* ScRhZn3Cd [R3m]: AM05 ΔE_f -0.35 eV atom⁻¹